Calculated properties

crystal & system & method & remark & result \\
\hline
Be-Zr co-doped wurtzite AlN with 12.5% Be and 12.5% Zr on the cation sites & zero external stress, single Al$_{36}$Be$_6$Zr$_6$N$_{48}$ SQS cell, concerted ferroelectric switching via layered hexagonal geometry & r2SCAN & not checked against measurements & barrier height for polarization switching 181.5 meV per formula unit; energy of the switched state relative to the initial state, with the dopant sites unchanged -3.6 meV per formula unit; ½ΔP on switching, c-axis component 120.1 μC/cm² \\
Y-doped polar orthorhombic HfO$_2$ (Pca2₁) with Y on 6.25% of cation sites and charge-compensating vacancies on 1.56% of O sites & film orientation (111), biaxial strain +1%, one Hf$_{30}$Y$_2$O$_{63}$ SQS, switching path: uniform, via tetragonal & HSE06 on r2SCAN+rVV10 geometries & not checked against measurements; the tetragonal structure is distorted & barrier height for polarization switching 58.7 meV per formula unit \\
polar o-HfO$_2$ co-doped on the cation sublattice with Mg (6.25%) and Nb (12.5%) & fully relaxed, one Hf$_{26}$Nb$_4$Mg$_2$O$_{64}$ SQS, uniform shift-across (SA) switching path through Pbcm, O passing through the cation planes & LDA & not checked against measurements & barrier height for polarization switching 157.4 meV per formula unit; energy of the switched state relative to the initial state, with the dopant sites unchanged 4.5 meV per formula unit; ½ΔP on switching, c-axis component 68.7 μC/cm² \\
wurtzite AlN with Ca on 8.33% of the cation sites and Zr on 8.33% of the cation sites & (0001) film at -1% biaxial strain, one quasi-random Al40Ca4Zr4N48 cell, uniform polarization reversal through the layered hexagonal structure & r2SCAN+rVV10 & not checked against measurements & barrier height for polarization switching 432.9 meV per formula unit; energy of the switched state relative to the initial state, with the dopant sites unchanged 16.8 meV per formula unit; ½ΔP on switching, c-axis component 127.6 μC/cm² \\
Zn-Zr co-doped wurtzite Al$_{0.75}$Sc$_{0.25}$N with 4.17% Zn and 4.17% Zr on the cation sites & stress-free, one Al$_{32}$Sc$_{12}$Zr$_2$Zn$_2$N$_{48}$ SQS, most favourable unconstrained ferroelectric reversal path identified in a cell of 48 f.u. & LDA & not checked against measurements & barrier height for polarization switching 65.5 meV per formula unit \\
Gd-doped polar orthorhombic HfO$_2$ (Pca2₁) with Gd on 6.25% of cation sites and charge-compensating vacancies on 1.56% of O sites & (001) epitaxial film, biaxial strain of -2%, alloy modelled by one Hf$_{30}$Gd$_2$O$_{63}$ SQS, spatially uniform switching by oxygen transit through the metal planes, via Pbcm & r2SCAN & not checked against measurements & barrier height for polarization switching 152.8 meV per formula unit; energy of the switched state relative to the initial state, with the dopant sites unchanged 3.3 meV per formula unit; ½ΔP on switching, c-axis component 67.1 μC/cm² \\
wurtzite AlN with Zn on 4.17% of the cation sites and O on 4.17% of the anion sites & stress-free, one quasi-random Al46Zn2N46O2 cell, uniform polarization reversal through the layered hexagonal structure & PBEsol & not checked against measurements & barrier height for polarization switching 194.3 meV per formula unit; energy of the switched state relative to the initial state, with the dopant sites unchanged -0.7 meV per formula unit \\
La-doped polar orthorhombic HfO$_2$ (Pca2₁) with La on 6.25% of cation sites and charge-compensating vacancies on 1.56% of O sites & (111) film, biaxial strain ε = +2%, one Hf$_{30}$La$_2$O$_{63}$ quasirandom cell, lowest-lying unconstrained +P to −P path found, 32 f.u. & PBEsol & not checked against measurements & barrier height for polarization switching 33.1 meV per formula unit \\
polar orthorhombic (Pca21) HfO2 with Y on 6.25% of the cation sites and Mo on 3.12% of the cation sites & stress-free, one quasi-random Hf29Y2MoO64 cell, uniform polarization reversal with the polar and spacer layers swapping roles & PBEsol & not checked against measurements; another path to the same state is lower & barrier height for polarization switching 80.1 meV per formula unit \\
polar o-phase (Pca21) ZrO$_2$ containing uncompensated O vacancies at a site concentration of 3.12% & (001) film at 0% biaxial strain (Zr$_{32}$O$_{62}$ cell), uniform switching through the Pbcm phase, oxygen moving across the cation layers & r2SCAN & not checked against measurements & barrier height for polarization switching 126.9 meV per formula unit; energy of the switched state relative to the initial state, with the dopant sites unchanged 2.0 meV per formula unit; ½ΔP on switching, c-axis component 66.0 μC/cm² \\
Y-doped polar orthorhombic HfO$_2$ (Pca2₁) with Y on 12.5% of cation sites and charge-compensating vacancies on 3.12% of O sites & film orientation (111), biaxial strain +2%, one Hf$_{28}$Y$_4$O$_{62}$ SQS, switching path: uniform, via tetragonal & r2SCAN+rVV10 & not checked against measurements & barrier height for polarization switching 34.5 meV per formula unit; energy of the switched state relative to the initial state, with the dopant sites unchanged 29.7 meV per formula unit; ½ΔP on switching, c-axis component 36.3 μC/cm²; spontaneous polarization along the film normal 20.5 μC/cm² \\
wz-Al$_{0.67}$Sc$_{0.33}$N with a cation-site Y concentration of 16.7% & (0001) film, biaxial strain ε = +3%, one Al$_{24}$Sc$_{16}$Y$_8$N$_{48}$ quasirandom cell, lowest-lying unconstrained +P to −P path found, 48 f.u. & LDA & not checked against measurements & barrier height for polarization switching 17.1 meV per formula unit \\